Simulation summary

r2SCAN predicts that Cu₂GaAlSe₂S₂ (space group C2) has a heat capacity per unit mass at constant volume and 298 K of 0.406 J g⁻¹ K⁻¹.

r²SCAN+rVV10 predicts that BaLaAgTe2Se (space group Cmcm) has a heat capacity per unit mass at constant volume and 298 K of 0.204 J g⁻¹ K⁻¹.

r2SCAN predicts that Na₂HfSi₂O₇ (space group P1̄) has a heat capacity per unit mass at constant volume and 298 K of 0.538 J g⁻¹ K⁻¹.

r²SCAN+rVV10 predicts that Ca₄Se₃S (space group P4/mmm) has a heat capacity per unit mass at constant volume and 298 K of 0.439 J g⁻¹ K⁻¹.

r²SCAN+U gives MnVF₅ (space group C2/c) a heat capacity per unit mass at constant volume and 298 K of 0.729 J g⁻¹ K⁻¹.

r2SCAN gives K₂NaAlO₃ (space group Cmme) a heat capacity per unit mass at constant volume and 298 K of 0.804 J g⁻¹ K⁻¹.

r2SCAN gives B4TeO8 (space group C2/c) a heat capacity per unit mass at constant volume and 298 K of 0.561 J g⁻¹ K⁻¹.

r2SCAN gives Li₃LaAs₂ (space group P3̄m1) a heat capacity per unit mass at constant volume and 298 K of 0.432 J g⁻¹ K⁻¹.

r²SCAN+rVV10 predicts that Na2TcBr6 (space group P21/c) has a heat capacity per unit mass at constant volume and 298 K of 0.348 J g⁻¹ K⁻¹.

r2SCAN gives K₃Rh(C₂O₄)₂Cl₂·4H₂O (space group C2/m) a heat capacity per unit mass at constant volume and 298 K of 0.864 J g⁻¹ K⁻¹.

r2SCAN predicts that Y2TeO6 (space group P21/c) has a heat capacity per unit mass at constant volume and 298 K of 0.421 J g⁻¹ K⁻¹.

r²SCAN+rVV10 gives MgHg₂Se₂S (space group Cmc2₁) a heat capacity per unit mass at constant volume and 298 K of 0.229 J g⁻¹ K⁻¹.